When interstitial K in Bi3SbTe6 [R-3m] (an ordered alloy) is calculated with r²SCAN+rVV10, the Bader charge of the K atom in charge state +1 is 0.71 e.